dissociation of adsorbed Mo(C$_{6}$H$_{6}$) into adsorbed Mo and adsorbed C$_{6}$H$_{6}$ on the Mo(321) surface at an initial oxygen coverage of 16.2 atoms/nm², cell cross-section 1.11 nm^2
functional: harmonic transition-state theory on RPBE//rev-vdW-DF2
remark: an adsorbed state may be short-lived; the surface itself rearranges; the layer rearranges into a higher form than its reference, and a lower one may exist; a lower path may have been missed; only an estimate, as no saddle converged
base-10 logarithm of the forward reaction rate constant in s⁻¹ at 200 °C: -5.3
base-10 logarithm of the forward reaction rate constant in s⁻¹ at 300 °C: -1.9
base-10 logarithm of the forward reaction rate constant in s⁻¹ at 400 °C: 0.6

the reaction Hf(NH3)I4* → Hf(NH2)I4* + H* on Hf/N-terminated HfN(100)
functional: harmonic transition-state theory on r2SCAN+rVV10//rev-vdW-DF2
remark: the same calculation in rev-vdW-DF2 missed its lab check on barriers; a much lower path may exist
base-10 logarithm of the forward reaction rate constant in s⁻¹ at 200 °C: -5.5
base-10 logarithm of the forward reaction rate constant in s⁻¹ at 300 °C: -2.4
base-10 logarithm of the forward reaction rate constant in s⁻¹ at 400 °C: -0.3
log10 k$_{b}$ (s⁻¹ per site, unit coverages) at 300 °C: -9.2